Simulation summary

formula & space group & system & functional & remark & result \\
\hline
cubic boron arsenide & F$\bar{4}$3m, cubic & Se-on-As substitution (Se$_{As}$), charge +1, no free-carrier scattering, 1e20 defects/cm³ & PBEsol (partly with r²SCAN force constants) + T-matrix and Boltzmann transport & the same calculation in r2SCAN missed its lab check on dopants that give free carriers & mean phonon-defect scattering rate from the force-constant change alone (1.5 THz) 0.0065 ns⁻¹; mean phonon-defect scattering rate from the force-constant change alone (2 THz) 0.020 ns⁻¹; mean phonon-defect scattering rate from the force-constant change alone (3 THz) 0.10 ns⁻¹; mean phonon-defect scattering rate from the force-constant change alone (4 THz) 0.62 ns⁻¹; mean phonon-defect scattering rate from the force-constant change alone (6 THz) 1.6 ns⁻¹; mean phonon-defect scattering rate from the force-constant change alone (8 THz) 7.5 ns⁻¹ \\
tantalum rhodium telluride (TaRhTe$_{4}$) & Pmn2$_{1}$, orthorhombic & r2SCAN structure, axes a < b < c & PBEsol + Boltzmann transport with a constant relaxation time & the same calculation in r2SCAN missed its lab check on Hall coefficients for a constant mean free path; without dispersion, so weakly bound layers or chains may lie too far apart; so anisotropic that a polycrystal's value can lie far from the mean & ordinary weak-field Hall coefficient at 295 K (negative if electron-like) (field along a) 152 ×10⁻¹⁰ m³/C; ordinary weak-field Hall coefficient at 295 K (negative if electron-like) (field along b) 121 ×10⁻¹⁰ m³/C; ordinary weak-field Hall coefficient at 295 K (negative if electron-like) (field along c) -44.0 ×10⁻¹⁰ m³/C; ordinary weak-field Hall coefficient at 295 K (negative if electron-like) (averaged over directions) 76.2 ×10⁻¹⁰ m³/C \\
bare (0001) face of ruthenium & - & reaction RuO4 → RuO3* + O* at a full inhibitor layer of iodoethane (bound by EtI → C2H4* + I* + ½ H2; 2.5 per nm²), less one molecule per cell,, 1.57 nm² cell, gas at 10 Pa & transition-state theory on r²SCAN+rVV10 & not checked against measurements; with estimated vibrations & log10 of the net rate per site in s⁻¹, ignoring competing reactions (150 °C) 4.3; log10 of the net rate per site in s⁻¹, ignoring competing reactions (250 °C) 4.3; log10 of the net rate per site in s⁻¹, ignoring competing reactions (350 °C) 4.2 \\
Cl at the Σ5 (210)[001] symmetric tilt grain boundary in fcc Rh & - & 1.24 solute atoms per nm² & DFT (PBEsol) & the same calculation in r2SCAN missed its lab check & segregation energy from its most stable site in bulk Rh (negative if bound) (most stable site) -1.59 eV \\
gaseous In(NMe2) & - & name: (dimethylamido)indium & ωB97M-V//ωB97X-D3(BJ) & more diffuse functions might bind the anion more & In 5p share of the extra electron's orbital in the relaxed anion 98 %; root-mean-square radius of the extra electron's orbital in the relaxed anion 3.1 Å \\
zincblende gallium phosphide & F$\bar{4}$3m, cubic & As$_{i}$ diffusion, path: the lowest for long-range travel, charge -1 & DFT (PBEsol) & not checked against measurements & migration barrier 0.92 eV \\
amorphous ZrO2 & - & one Kr atom, at one cell's bottleneck, in a ring of 5 Zr and 5 O atoms, centred 1.68 Å from the nearest atom of the undisturbed glass, closest contact Kr to O 2.55 Å, at the transition state & r²SCAN+rVV10 & a learned potential made the glass; bonds of the glass change; a lower path may be missing & harmonic wavenumber of the guest with the glass held still (highest mode) 220 cm-1; harmonic wavenumber of the guest with the glass held still (2nd highest mode) 200 cm-1 \\
one Mn atom on free-standing monolayer 1H-WSe2 with a vacancy of one W and all its six Se neighbours & - & where it lands & r²SCAN+rVV10 & this method missed its lab check & distance from the sheet's mid-plane 0.00 Å \\